Calculated properties

Co(CH$_{3}$CH(CH$_{3}$)NCHCNCH(CH$_{3}$)CH$_{3}$)* on Co/Si-terminated CoSi$_{2}$(110) by r2SCAN+rVV10//rev-vdW-DF2 (remark: the same calculation in rev-vdW-DF2 missed its lab check) -> formation energy (against Co(s), CH4(g), NH3(g) and H2(g)) 6.22 eV
ordered Hf$_{0.5}$Zr$_{0.5}$O$_{2}$ [Pc], Ga dopant on a Hf site adjacent to a Si dopant on a Hf site, polar orthorhombic phase, Hf and Zr in alternate (001) planes, charge 0, spin 1/2, about C1 symmetry, nucleus: Hf with 7 O at 2.10 to 2.27 Å, 3.61 Å from the atom with the most spin by r2SCAN on HSE06 geometries (remark: a lower, rearranged state exists) -> net spin on the atom (in its Voronoi cell) 0.000 electrons
amorphous Ta$_{2}$O$_{5}$ surface with OH at an areal density of 4.7 nm⁻², surface O atom (bonded to H and Ta, and to Al of the adsorbate; 0.8 Å below the adsorbate-free surface's top heavy atom) beside the adsorbed product of the step O-H* + O-AlMeCl* → (O)2AlCl* + CH4 (earlier: AlMe2Cl monomer binds at O-H and loses Me as CH4), surface coverage 0.79 nm⁻² by r2SCAN ΔSCF on r2SCAN+rVV10 geometries (remark: its lab check passed, but had no case like this; one small patch, and a learned potential made the glass; the surface is metastable, as it has a lower form; the product may have lower forms) -> core-level O 1s binding energy (from the vacuum level of the adsorbate-free surface, calibrated to one measured line) 537.66 eV, core-level O 1s binding-energy shift (relative to the substrate's own line) 2.43 eV, initial-state part of the O 1s shift (relative to the substrate's own line) 0.78 eV, final-state (screening) part of the O 1s shift (relative to the substrate's own line) 1.65 eV
p(2×2)-O/Ir(111) (0.25 ML, fcc hollow), O atom (bonded to S) of intact adsorbed SOCl2, surface coverage 0.98 nm⁻² by RPBE ΔSCF on r2SCAN+rVV10 geometries (remark: at best metastable, as a reacted form is lower) -> core-level O 1s binding energy (from the Fermi level, calibrated to one measured line) 530.74 eV
amorphous ternary oxide containing indium and gallium in a mole ratio of 2 to 1, O atom (bonded to 2 In and 2 Ga at 2.11 to 2.21 Å), pristine, quenched model 6 by LAK on r2SCAN geometries (remark: such values missed their lab check; a learned potential made the glass) -> quadrupole coupling C_Q of ¹⁷O -2.55 MHz
amorphous In-Ga-Zn oxide (In:Ga:Zn = 3:2:1), H atom (neighbours In at 1.75 Å (which has 4 O); nearest O at 2.40 and 2.60 Å) at interstitial H (charge -1; as H on metal; nearest metals In at 1.8 Å, Ga at 2.5 Å, Zn at 2.7 Å, In at 3.0 Å and Ga at 3.1 Å) by r2SCAN meta-GGA (remark: such values missed their lab check, which had only other elements; a learned potential made the glass; usually not the lowest form at this charge) -> quadrupole coupling C_Q of ²H 0.053 MHz, field-gradient asymmetry η 0.11
splitting of chemisorbed CH$_{3}$N into adsorbed CH$_{3}$ and a nitrogen adatom on Al-terminated NiAl(100) by harmonic transition-state theory on rev-vdW-DF2 (remark: this method missed its lab check on barriers) -> log10 of the forward rate constant in s⁻¹ (200 °C) -2.7, log10 of the forward rate constant in s⁻¹ (300 °C) 0.3, log10 of the forward rate constant in s⁻¹ (400 °C) 2.4, log10 of the backward rate constant in s⁻¹ (300 °C, per site at unit coverages) -9.5
gas-phase dissociative ionization e⁻ + GaMe(OtBu) → Ga(OtBu) + CH3⁺ + 2 e⁻ by CCSD(T)//ωB97X-D3(BJ) (remark: not checked against measurements) -> thermochemical threshold energy at 0 K 10.67 eV
amorphous In2O3, O atom (neighbours In at 2.07 Å (which has 5 O), In at 2.12 Å (5 O), In at 2.17 Å (6 O), In at 2.29 Å (5 O); 2.72 Å from the defect) at interstitial H (charge -1; as H on metal; nearest metals In at 1.7 Å, In at 3.1 Å, In at 3.1 Å, In at 3.2 Å and In at 3.5 Å) by r2SCAN meta-GGA (remark: such values missed their lab check; a learned potential made the glass; usually not the lowest form at this charge; includes a lasting rearrangement of the glass) -> quadrupole coupling C_Q of ¹⁷O -3.06 MHz, field-gradient asymmetry η 0.21
Pca2₁ HfO$_{2}$ with an uncompensated oxygen-vacancy concentration of 3.12% of the O sublattice, Hf$_{32}$O$_{62}$ supercell of a (001) film at -2% biaxial strain, uniform switching path where polar and spacer layers trade places in function by DFT-LDA (remark: not checked against measurements) -> switching barrier 74.6 meV per formula unit, energy of the reversed state relative to the start, with the dopants left in place 8.2 meV per formula unit, spontaneous polarization (half the charge switched along c) 62.9 μC/cm²
gaseous TeH(OSiMe3), name: hydrido(trimethylsiloxo)tellurium by binary-encounter-Bethe (BEB) theory on G0W0 levels//ωB97X-D3(BJ) (remark: not checked against measurements) -> electron energy at the peak of the ionization cross section 67 eV
Ti$_{5}$Si$_{3}$ [P6$_{3}$/mcm], Mn$_{5}$Si$_{3}$-type phase, under pure shear stress on (01$\bar{1}$0) along [0001] by r2SCAN meta-GGA -> lowest phonon frequency (of the zone-centre optical modes, negative if imaginary, at 21% shear strain) 2.78 THz